Simulation summary

crystal & case & functional & remark & initial-state gallium 1s core-electron binding energy minus its mean value in the film without defects [eV] & initial-state ΔBE(Ga 1s) vs. the same atom without the defect [eV] \\
\hline
amorphous In-Ga oxide (In:Ga = 1:2) & Ga atom (bonded to 4 O; 3.83 Å from the defect) at an O vacancy (charge 0; the missing O was bonded to 3 In and 1 Ga; nearest metals In at 1.7 Å, Ga at 2.1 Å, In at 2.3 Å, In at 2.4 Å and Ga at 3.0 Å) & DFT-r2SCAN & not checked against measurements; a learned potential made the glass; with the core hole its sign may differ & 0.26 & 0.25 \\
amorphous oxide of Ga and Zn in the atomic ratio 1:1 & Ga atom (bonded to 4 O; 3.80 Å from the defect) at interstitial H (charge -1; as H on metal; nearest metals Ga at 1.6 Å, Ga at 2.5 Å, Zn at 2.7 Å, Ga at 2.8 Å and Zn at 3.0 Å) & DFT-r2SCAN & not checked against measurements; a learned potential made the glass; usually not the lowest form at this charge; includes a lasting rearrangement of the glass; without the cell's charged background, about 0.2 eV higher per unit of positive charge; with the core hole its sign may differ & -0.07 & -0.07 \\